{"formula": "F-covered α-cristobalite SiO2(101) (4.9 F atoms/nm²)", "case": "recoil ejection of F from the surface, recoil of the topmost F atom (1 F-Si bond to the surface) at 50° to the outward normal, random open azimuth, 1.63 nm² supercell at 0 K", "xc": "r²SCAN molecular dynamics", "remark": "not checked against measurements", "estimated kinetic energy remaining in the outward motion of F once free of the surface, given a recoil of 8.901 eV [eV]": 0.19, "estimated kinetic energy remaining in the outward motion of F once free of the surface, given a recoil of 9.567 eV [eV]": 0.28, "estimated kinetic energy remaining in the outward motion of F once free of the surface, given a recoil of 11.49 eV [eV]": 0.88, "estimated kinetic energy remaining in the outward motion of F once free of the surface, given a recoil of 15.84 eV [eV]": 2.67}
{"formula": "amorphous InGaZnO4 surface model (OH coverage = 6.9 nm⁻²)", "case": "band of the bend of OH bonded to Ga (one mode per cell) at the reacting site after the step O-SnMe3* + H2O → O-SnMe2(OH)* + CH4 (earlier: SnMe4 binds at O-H and loses Me as CH4), supercell cross-section 1.2 nm²", "xc": "r²SCAN+rVV10", "remark": "such values missed their lab check in r2SCAN+rVV10; one small patch, and a learned potential made the glass; the product may have lower forms", "ν̃_harm [1/cm]": 1019, "harmonic freq. (deuterated, H → D) [1/cm]": 750}
{"formula": "an extra O atom in amorphous Ti42C17N41", "case": "in one cell, at the most stable site, with nearby atoms Ti 1.87, Ti 1.99, Ti 2.01, Ti 2.25 Å away", "xc": "r²SCAN", "remark": "a learned potential made the glass", "atoms-in-molecules (AIM) net charge on the O atom [e]": -1.24, "partial atomic volume Ω_O (rough estimate) [Å³]": 5.8, "maximum host-atom displacement (Ti atom) [Å]": 0.25}
{"formula": "AlH2(acac)* → AlH2* + acac* on the Al-terminated Ni2Al3(10-11) surface", "case": "acac: acetylacetonate", "xc": "rev-vdW-DF2", "remark": "this method puts whole depositions too far uphill; a bond is so stretched that an adsorbate may be little more than its pieces", "ΔE_r (each adsorbed species calculated separately) [eV]": 0.34}
{"formula": "a-InZnO (In:Zn = 2:1)", "case": "O atom (bonded to 3 In and 1 Zn; 2.63 Å from the defect) at an O vacancy holding one H (charge +1; as H on metal; the missing O was bonded to 4 In and 1 Zn; nearest metals Zn at 2.1 Å, In at 2.3 Å, In at 2.3 Å, In at 2.5 Å and In at 2.7 Å)", "xc": "LAK on r²SCAN geometries", "remark": "such values missed their lab check; a learned potential made the glass; the sign means little, as η is near 1", "¹⁷O quadrupole coupling constant (C_Q) [MHz]": 1.02}
{"formula": "gas-phase dissociation Y(NH2)(NEtMe)2 → Y(NEtMe)2 + NH2", "xc": "r²SCAN-D4//ωB97X-D3(BJ)", "remark": "not checked against measurements", "dissociation energy at 0 K [eV]": 3.97}
{"formula": "initially bare TiN(100), then modified (added O: 11.2 per nm²)", "case": "recoil ejection of O from the surface, kick along the outward normal to the O atom, which has 2 O-Ti bonds to the surface and is outermost, 0.71 nm² cell at 0 K, one trajectory after a recoil of 10.04 eV", "xc": "r²SCAN molecular dynamics", "restoring force on the oxygen atom at t = 5.01 fs [eV/Å]": 4.75, "restoring force on the oxygen atom at t = 10.73 fs [eV/Å]": 5.72, "restoring force on the oxygen atom at t = 16.65 fs [eV/Å]": 3.28, "restoring force on the oxygen atom at t = 25.47 fs [eV/Å]": 2.23, "restoring force on the oxygen atom at t = 36.48 fs [eV/Å]": 1.40, "restoring force on the oxygen atom at t = 49.93 fs [eV/Å]": 0.67}
{"formula": "amorphous multicomponent oxide with In, Ga and Zn cations in a mole ratio of 4:2:3", "case": "O atom (bonded to 2 In, 1 Ga and 1 Zn; 3.50 Å from the defect) at an O vacancy with one H 2.7 Å away (charge -1; as H on metal; the missing O was bonded to 1 In, 1 Ga and 1 Zn; the metals nearest to the vacant site are Zn at 1.8 Å, In at 1.8 Å, In at 2.8 Å, In at 2.9 Å and Ga at 3.1 Å)", "xc": "r²SCAN", "remark": "such values missed their lab check; a learned potential made the glass; metals trap two of the electrons, and in HSE06 such forms are almost never as stable as charge +1", "¹⁷O quadrupole coupling constant (C_Q) [MHz]": 3.22, "asymmetry parameter η of the electric field gradient tensor": 0.61}
{"formula": "polar o-ZrO2 with 6.25% of the cations replaced by Ga and 1.56% of the O sites left vacant as compensation", "case": "(001)-oriented film at -1% biaxial strain, single Zr30Ga2O63 special quasirandom structure, lowest unconstrained polarization-switching path found for 32 formula units", "xc": "r²SCAN+rVV10", "transition-state cell volume normalized per cation site [Å³]": 33.33, "theoretical bandgap energy (at the transition state) [eV]": 4.0}
{"formula": "Ir(111)-(2×2)-O (θ = 1/4, fcc sites)", "case": "surface Ir atom (bonded to 9 Ir, and to Nb of the adsorbate; 1.3 Å below the adsorbate-free surface's top heavy atom) beside reacted NbCl5 (split into Cl4Nb (on Ir and O) and Cl (on Ir)), surface coverage 0.98 nm⁻²", "xc": "RPBE ΔSCF on r²SCAN+rVV10 geometries", "remark": "its lab check passed, but had no case like this; other products may be lower", "Ir 4f7/2 core-level binding energy relative to E_F (calibrated against one experimental peak) [eV]": 60.50, "XPS chemical shift of Ir 4f7/2 from the substrate component [eV]": -0.31}
{"formula": "3C-CSi", "case": "substitutional Ag on the Si site (Ag(Si)), 3C polytype, charge -2, spin 1/2, about C3v symmetry, nucleus: C with 3 Si at 1.83 to 1.84 Å and 1 Ag at 2.16 Å, with the most spin", "xc": "HSE06", "smallest-magnitude principal value of the ¹³C hyperfine tensor [MHz]": 12.2, "intermediate-magnitude principal value of the ¹³C hyperfine tensor [MHz]": 12.2, "A(¹³C) principal value (largest in magnitude) [MHz]": 130, "core polarisation term of the ¹³C isotropic HFCC [MHz]": -45.7}
{"formula": "single interstitial Li atom in a-HfAl2O5", "case": "charge state +1, averaged over cells", "xc": "HSE06 on r²SCAN geometries", "remark": "not checked against measurements; a learned potential made the glass", "barrier to diffuse 10 Å from its lowest-energy site [eV]": 1.87}
{"formula": "corundum-type Ga2O3", "case": "interstitial Si atom (Si(i)), q = +4, defect density 1×10²⁰ cm⁻³, without phonon-carrier scattering", "xc": "HSE06 (partly with r²SCAN force constants) + T-matrix and Boltzmann transport", "remark": "the same calculation in r2SCAN missed its lab check on dopants that give free carriers; the defect's scattering is probably a little low", "average phonon-defect scattering rate at 1.5 THz [ns⁻¹]": 16, "average phonon-defect scattering rate at 2 THz [ns⁻¹]": 54, "average phonon-defect scattering rate at 3 THz [ns⁻¹]": 330, "average phonon-defect scattering rate at 4 THz [ns⁻¹]": 200, "average phonon-defect scattering rate at 6 THz [ns⁻¹]": 200, "average phonon-defect scattering rate at 8 THz [ns⁻¹]": 260}
{"formula": "rutile O2Ti", "case": "substitutional Ni on the Ti site (Ni(Ti)), total magnetization (μB): 1 for q = +1, 0 for q = 0", "xc": "HSE06", "remark": "one charge is never the lowest (negative U); the spin is unsure; the same atoms are lower as another defect; depends on the cell's size; from an extrapolated curve; such values missed their lab check", "lattice relaxation energy in charge state +1, starting from the relaxed structure of charge state 0 [eV]": 1.11, "HR factor, q = +1, starting at the q = 0 geometry": 31}
{"formula": "diamond (C)", "case": "Sc on a lattice site (Sc(C)), charge 0, spin 1/2, about Cs symmetry, nucleus: C with 4 C at 1.49 to 1.58 Å and 1 Sc at 2.45 Å, 1.49 Å from the atom with the most spin, mean of 4 alike", "xc": "r²SCAN on HSE06 geometries", "net unpaired spin inside the atomic Voronoi polyhedron [electrons]": 0.001}
{"formula": "single Ru adatom on Ru(0001) with 1/4 ML of adsorbed I", "xc": "PBEsol", "remark": "not checked against measurements; functionals disagree on its spin; the added element's arrangement is assumed", "activation energy for adatom hopping along the easiest direction [eV]": 0.426}
{"formula": "B1 SrO with 2 substitutional Be on the Sr sublattice per 16-formula-unit supercell", "case": "unstressed P-1 structure, one quasi-random configuration, a ≤ b ≤ c in pseudocubic notation", "xc": "PBEsol on r²SCAN+rVV10 geometries", "remark": "this method missed its lab check", "optical dielectric constant along the a axis": 3.70, "electronic dielectric constant ε_∞ along b": 3.70, "clamped-ion dielectric constant in the c direction": 3.68}
{"formula": "the reactant complex of the gas-phase reaction Si(OCH3)3(CH2CH2CH3) + cyclo[NHSiH2NHSiH2] → Si(OCH3)2(CH2CH2CH3)(NHSiH2NHSiH2OCH3)", "case": "singlet; second reactant: a molecular model of a silazane ring of two Si; surface modeled: silicon nitride", "xc": "r²SCAN-D4//ωB97X-D3(BJ)", "remark": "not checked against measurements; a structure keeps a stray imaginary mode", "enthalpy relative to the separated reactants at 298 K [kJ/mol]": -29.5}
{"formula": "clean Nb(110)", "case": "ordered monolayer of the phosphonic acid C6H7O3P (R-PO(OH)2 → RPO3H* + ½ H2, R = phenyl), packing density 3.72 molecules/nm², 2 per supercell", "xc": "BEEF-vdW on rev-vdW-DF2 geometries", "remark": "not checked against measurements", "work function of the bare surface [eV]": 4.67}
{"formula": "vacant O site with fluorine introduced, located close to where amorphous Al2O3 meets the (001) face of bixbyite In2O3", "case": "in the amorphous Al2O3, 0.0 Å away from interface 2", "xc": "HISS", "remark": "one site in one model; includes a wider rearrangement of the stack; a lower structure may be missing; not checked against measurements", "reaction energy of defect passivation against F2 molecules, with E_F half the band gap below the conduction band edge of bixbyite-structured In2O3 (negative for an exothermic reaction) [eV]": -3.82, "passivation reaction energy (negative if exothermic) from HF, releasing 1/2 H2 (Fermi level at mid-gap of bixbyite In2O3) [eV]": -0.78}
{"formula": "hexagonal La2O3", "case": "substitutional Ti on the La site (Ti(La)), total magnetization (μB): 0 for q = +1, 1 for q = 0", "xc": "DD-r²SCAN", "E(+1/0) - E_VBM [eV]": 4.43, "E_CBM - E(+1/0) [eV]": 1.60}
{"formula": "a-GaZnO (Ga:Zn = 2:1)", "case": "O atom (bonded to 2 Ga and 1 Zn; 2.73 Å from the defect) at an O vacancy holding one H (charge +1; as H on metal; the missing O was bonded to 2 Ga and 1 Zn; nearest metals Ga at 2.1 Å, Zn at 2.4 Å, Ga at 2.5 Å, Ga at 2.6 Å and Zn at 3.2 Å)", "xc": "HSE06 on r²SCAN geometries", "remark": "such values missed their lab check; a learned potential made the glass", "¹⁷O quadrupole coupling constant (C_Q) [MHz]": 4.59}
{"formula": "amorphous multicomponent oxide with In, Ga and Zn cations in a mole ratio of 3:1:1", "case": "In atom (bonded to 5 O at 2.06 to 2.29 Å), no defects, quench #6", "xc": "r²SCAN with semicore states", "remark": "such values missed their lab check, which had only other elements; a learned potential made the glass", "¹¹⁵In quadrupole coupling C_Q (eQV_zz/h) [MHz]": 177}
{"formula": "a-GaZnO (Ga:Zn = 1:1)", "case": "O atom (bonded to 1 Ga and 2 Zn; 3.39 Å from the defect) at interstitial H (charge -1; as a hydroxyl; nearest metals Zn at 2.5 Å, Ga at 2.6 Å, Ga at 2.6 Å, Zn at 2.7 Å and Zn at 2.9 Å)", "xc": "r²SCAN", "remark": "not checked against measurements; a learned potential made the glass; metals trap two of the electrons; without the cell's charged background, about 0.2 eV higher per unit of positive charge; with the core hole its sign may differ", "initial-state O 1s core-level shift (CLS) from the mean O binding energy in the defect-free film [eV]": -0.56, "initial-state ΔBE(O 1s) vs. the same atom without the defect [eV]": 0.02}
{"formula": "α-Al2O3", "sg": "R-3c", "case": "interstitial Ru atom (Ru(i)), charge 0, spin 1, about S6 symmetry, nucleus: O with 4 Al at 1.86 to 2.13 Å and 1 Ru at 2.22 Å, 2.22 Å from the atom with the most spin, mean of 6 alike", "xc": "r²SCAN on HSE06 geometries", "remark": "the ground state is unsure", "oxygen-17 quadrupole coupling constant (QCC) [MHz]": -1.38, "net unpaired spin inside the atomic Voronoi polyhedron [electrons]": 0.069}
{"formula": "a-GaZnO (Ga:Zn = 1:2)", "case": "O atom (bonded to 1 Ga and 2 Zn; 3.58 Å from the defect) at interstitial H (charge +1; as a hydroxyl; nearest metals Zn at 2.4 Å, Ga at 2.4 Å, Zn at 2.5 Å, Zn at 2.7 Å and Ga at 2.9 Å)", "xc": "r²SCAN", "remark": "such values missed their lab check; a learned potential made the glass", "¹⁷O quadrupole coupling constant (C_Q) [MHz]": 5.76, "asymmetry parameter η of the electric field gradient tensor": 0.49}
{"formula": "a-InGaO (In:Ga = 1:1)", "case": "O atom (bonded to 3 In and 1 Ga; 2.42 Å from the defect) at an O vacancy (charge 0; the missing O was bonded to 1 In and 2 Ga; nearest metals In at 1.5 Å, Ga at 1.8 Å, Ga at 2.5 Å, Ga at 3.0 Å and Ga at 3.6 Å)", "xc": "r²SCAN", "remark": "not checked against measurements; a learned potential made the glass; with the core hole its sign may differ", "initial-state O 1s core-level shift (CLS) from the mean O binding energy in the defect-free film [eV]": 0.61, "initial-state ΔBE(O 1s) vs. the same atom without the defect [eV]": 0.44}
{"formula": "gaseous Cu(dmap)2", "case": "name: bis(1-dimethylamino-2-propoxo)copper", "xc": "G0W0@ωB97X-D3(BJ)//ωB97X-D3(BJ)", "remark": "not checked against measurements", "binding energy of occupied level 7, counted from the highest, with levels of like energy grouped [eV]": 9.7, "binding energy of occupied level 8, counted from the highest, with levels of like energy grouped [eV]": 9.7, "binding energy of occupied level 9, counted from the highest, with levels of like energy grouped [eV]": 10.0, "binding energy of occupied level 10, counted from the highest, with levels of like energy grouped [eV]": 10.1, "binding energy of occupied level 11, counted from the highest, with levels of like energy grouped [eV]": 10.5, "binding energy of occupied level 12, counted from the highest, with levels of like energy grouped [eV]": 10.8}
{"formula": "H-terminated Ge(110) except at the reaction site", "case": "reaction GeH3SiH3(g) → GeH2SiH3* + H* (dissociative adsorption) at two bonded surface atoms (bare Ge and bare Ge), periodic surface cell, 1.36 nm²", "xc": "rev-vdW-DF2//r²SCAN+rVV10", "remark": "r2SCAN+rVV10 missed its lab check on barriers", "energy barrier measured from the adsorbed state [eV]": 0.76, "TS energy vs. separated reactants [eV]": 0.38, "E_a,rev [eV]": 1.81, "max(E_j − E_i) over all states i and later states j of the reaction path [eV]": 0.76}
{"formula": "amorphous In-Ga-Zn oxide (In:Ga:Zn = 1:1:2)", "case": "Zn atom (bonded to 4 O; 3.22 Å from the defect) at an O vacancy with one H 3.1 Å away (charge -1; as H on metal; the missing O was bonded to 1 In, 1 Ga and 2 Zn; the metals nearest to the vacant site are In at 1.7 Å, In at 2.1 Å, Zn at 2.2 Å, Ga at 2.7 Å and Zn at 3.2 Å)", "xc": "HSE06 on r²SCAN geometries", "remark": "such values missed their lab check; a learned potential made the glass; metals trap two of the electrons, and in HSE06 such forms are almost never as stable as charge +1; includes a lasting rearrangement of the glass", "electric quadrupole interaction constant C_Q(⁶⁷Zn) [MHz]": 14.2}
{"formula": "GaN", "case": "substitutional Sr on the Ga site (Sr(Ga)), charge 0, spin 1/2, about Cs symmetry, nucleus: Ga with 4 N at 1.93 to 1.95 Å, 3.29 Å from the atom with the most spin", "xc": "r²SCAN on HSE06 geometries", "e²qQ/h for ⁶⁹Ga [MHz]": -4.18, "net unpaired spin inside the atomic Voronoi polyhedron [electrons]": -0.002}
{"formula": "anatase-phase TiO2 in which 2 In and 1 W replace Ti atoms in a cell of 16 formula units", "case": "lowest in energy of the arrangements tried, relaxed to σ_ij = 0, C2 space group, ideal anatase frame with a ≤ b, one domain, fixed-strain response at 0 K", "xc": "LDA", "remark": "the same calculation in r2SCAN+rVV10 missed its lab check; the cell is polar, so this may be a frozen ferroelectric's response", "ε_r along b between E = −1 and +1 MV/cm": 69.5, "b-axis induced polarization at E = 1 MV/cm (stiffer bias polarity) [μC cm⁻²]": 4.72, "charged energy density for a b-axis field of 1 MV/cm with the dielectrically stiffer polarity [J/cm³]": 2.15, "b-axis polarization induced by a 1 MV/cm field of the softer polarity [μC cm⁻²]": 7.42, "energy storage density at 1 MV/cm along b, in the softer direction [J/cm³]": 2.26}